DFT results

an isolated neutral Li–Fe atom pair (lowest electronic state found, spin-unrestricted) was studied in scalar-relativistic r²SCAN (remark: spin-contaminated, so the true ground state's may differ), where its 2M_S at R = 1.8 Å equals 3 and its 2M_S at R = 2 Å equals 3. Within r2SCAN meta-GGA, Cl in an interstitial position next to a Bi substitutional (Clᵢ–Bi_Si) in elemental silicon-I (charge 0) (remark: such values missed their lab check; one k-point can split like atoms by about 0.3 eV; the frozen core may make Si's shifts 10 to 20% too large) is found to have an average change in silicon 2p binding energy from its perfect-crystal value for 4 atoms 4.4 Å from the defect center (initial-state approximation) of 0.12 eV, an average change in silicon 2p binding energy from its perfect-crystal value for 3 atoms 4.6 Å from the defect center (initial-state approximation) of 0.12 eV, a Si 2p binding energy shift relative to defect-free bulk in the initial-state approximation (single atom 5.9 Å from the defect centre) of -0.17 eV and an average change in silicon 2p binding energy from its perfect-crystal value for 2 atoms 6.1 Å from the defect center (initial-state approximation) of -0.18 eV. An S atom (bonded to H and C, and to Ru of the surface; donating an H bond to O) of intact adsorbed EtSH on Ru(0001), with a quarter layer of O in hcp hollows (2×2) (coverage 0.99 per nm²) was studied in r²SCAN ΔSCF on r²SCAN+rVV10 geometries (remark: its lab check passed, but had no case like this), where its S 2p3/2 XPS peak position on a Fermi-referenced binding-energy scale calibrated with one measured line equals 163.28 eV. An O atom (of a hydroxyl; neighbours Zn at 2.02 Å (which has 4 O), Zn at 2.06 Å (4 O), Zn at 2.10 Å (4 O); H at 0.972 Å; 0.97 Å from the defect) at interstitial H (charge -1; as a hydroxyl; nearest metals Zn at 2.4 Å, Zn at 2.5 Å, Zn at 2.6 Å, In at 3.3 Å and Ga at 3.4 Å) in low-density a-InGaZnO₄ (ρ = 5.53 g/cm³) was studied in r2SCAN meta-GGA (remark: not checked against measurements; a learned potential made the glass; it may ionize in a larger cell; metals trap two of the electrons, and in HSE06 such forms are almost never as stable as charge +1; includes a lasting rearrangement of the glass; without the cell's charged background, about 0.2 eV higher per unit of positive charge; with the core hole its sign may differ), where its initial-state O 1s core-level binding energy shift relative to the O average in the defect-free film equals 1.57 eV and its O 1s binding energy shift without final-state effects, relative to the same atom in the absence of the defect equals 0.80 eV. Within PW6B95-D3(BJ)//ωB97X-D3(BJ), the gas-phase proton-transfer reaction In(CH₃)₃ + CH₃OH → In(CH₃O)(CH₃)₂ + CH₄ (remark: the same calculation in ωB97M-V missed its lab check on activation energies) is found to have a ΔH‡(298 K) relative to separated reactants on the singlet surface of 34.6 kJ mol⁻¹. W on Rh's site in RhAl [Pm-3m] was studied in LAK + defect scattering theory (remark: not checked against measurements), where its residual resistivity per atomic percent in the dilute limit equals 18.4 μΩ cm per at.%. the reaction SiH₂I₂(g) + SiH₄(g) → SiH₃SiH₂I(g) + HI(g) was studied in PBE0-D3(BJ)//ωB97X-D3(BJ) (remark: not checked against measurements), where its ΔHr(T = 298 K) equals 67.5 kJ mol⁻¹. the fcc Ir(111) / 7 atomic planes of bcc Ta(110) / fcc Ir(111) junction (listed from the bottom up, matched at 6:5:6 surface cells, strained by up to 0.9%, each crystal's close-packed rows turned from the last one's by 19° then 19°, the two leads twinned) was studied in PBEsol + Landauer transport (remark: the same calculation in r2SCAN missed its lab check on sharp joins of pure metals; an idealized interface), where its RA equals 1.39 fΩ m², its mean electron reflectance equals 72.7 % and its Landauer conductance per unit area equals 0.5232 ×10¹⁵ S/m². Within RPBE//rev-vdW-DF2, Si-terminated CoSi₂(111) with an adlayer of C atoms (1.12 nm² cell) (remark: not checked against measurements; the surface itself rearranges; lies above a mixture of thinner and denser layers in rev-vdW-DF2) is found to have an E_f per adsorbate at 3.6 nm⁻² (average, referenced to CH₄(g) and H₂(g)) of 3.01 eV, an E_f per adsorbate at 5.4 nm⁻² (average, referenced to CH₄(g) and H₂(g)) of 2.99 eV and an E_f per adsorbate at 8.1 nm⁻² (average, referenced to CH₄(g) and H₂(g)) of 2.92 eV. Within HSE06 hybrid DFT, a substitutional In impurity at the Al site (In_Al) in alpha-aluminum(III) oxide (charge -1, spin 1/2, about C3 symmetry, nucleus: O with 4 Al at 1.80 to 2.03 Å, 4.23 Å from the atom with the most spin, mean of 3 alike) (remark: this charge is never the stable one) is found to have a ¹⁷O isotropic hyperfine coupling constant of -10.3 MHz, an anisotropic ¹⁷O hyperfine coupling constant b (A∥ = a + 2b) of -0.66 MHz, a local spin population from Voronoi analysis of 0.005 electrons, a l = 0 projected spin population in the atom's PAW sphere of 0.001 electrons and an atomic p spin population ρp (PAW sphere) of 0.002 electrons. Within harmonic transition-state theory on r²SCAN+rVV10//rev-vdW-DF2, the reaction TiH(N(CH3)2)2Cl* + H* → Ti(N(CH3)2)2Cl* + H2* on Al-terminated γ-TiAl(110) (remark: the same calculation in rev-vdW-DF2 missed its lab check on barriers; the saddle is only one stage's, and another may be higher; DFT didn't follow the whole path; the slab's lower magnetic state isn't used) is found to have a 200 °C forward rate constant per site at unit coverages, log10(k/s⁻¹) of -3.0, a 300 °C forward rate constant per site at unit coverages, log10(k/s⁻¹) of -0.3, a 400 °C forward rate constant per site at unit coverages, log10(k/s⁻¹) of 1.5 and a log10 of the reverse rate constant in s⁻¹ at 300 °C, per site at unit coverages of 5.8. Within r2SCAN meta-GGA, Si₃Ge (P-4m2) doped with aluminum to 2.5×10²⁰ cm⁻³ (2.08% of the germanium sites) (ordered alloy, periodic array of neutral dopants, at the undoped r2SCAN lattice, no spin-orbit coupling) (remark: the same calculation in HSE06 missed its lab check) is found to have a hole conductivity effective mass of 0.324 m0 and an unscreened free-carrier plasma energy of 1.03 eV. Bis(tert-butylimido)bis(dimethylamido)molybdenum adsorbed on a full inhibitor layer of bis(dimethylamino)dimethylsilane (bound by SiMe2(NMe2)2 → SiC6H17N2* + ½ H2; 2.0 per nm²), less one molecule per cell, on clean Mo(110) (1.54 nm² cell, gas at 10 Pa) was studied in transition-state theory on optB88-vdW//r²SCAN+rVV10 (remark: not checked against measurements; the inhibitors move aside, over an unknown barrier; with estimated vibrations), where its log10 of the equilibrium site occupancy (fraction of sites) by the intact molecule at 250 °C, neglecting reactions equals -4.0. Within HSE06 on r²SCAN geometries, an O atom (bonded to 1 Ga and 2 Zn; 3.70 Å from the defect) at an O vacancy (charge +2; the missing O was bonded to 4 Zn; nearest metals Zn at 2.1 Å, Zn at 2.4 Å, Zn at 2.5 Å, Zn at 2.9 Å and Ga at 3.0 Å) in amorphous Ga-Zn-O with Ga:Zn = 1:2 (remark: such values missed their lab check; a learned potential made the glass; includes a lasting rearrangement of the glass) is found to have a ¹⁷O NMR quadrupolar coupling parameter C_Q of 6.45 MHz. A substitutional Ru impurity at the Hf site (Ru_Hf) in monoclinic hafnium(IV) oxide (charge -1, spin 1/2, about C1 symmetry, nucleus: Hf with 7 O at 2.04 to 2.25 Å, 3.32 Å from the atom with the most spin) was studied in HSE06 hybrid DFT (remark: hardly checked against measurements for such a metal; the isotropic part lacks core polarization), where its A_iso(¹⁷⁷Hf) equals 10.4 MHz and its ¹⁷⁷Hf dipolar HFC A_dip (A∥ = A_iso + 2A_dip) equals 0.57 MHz. The reaction Al-O + H2O → Al-OH + H-O of one molecule with one Al-O bond in amorphous phase of Zr₂Al₂O₇ (lowest found in a search over such bonds) was studied in PBE0-D3(BJ) on r²SCAN+rVV10 geometries (remark: the same calculation in r2SCAN+rVV10 missed its lab check on reaction energies; a learned potential made the glass; the search is unsure in glasses with a metal; the attacked bond doesn't fully break), where its energy change on reaction, starting from the free gas and the gas-free glass (negative when favoured) equals -0.94 eV.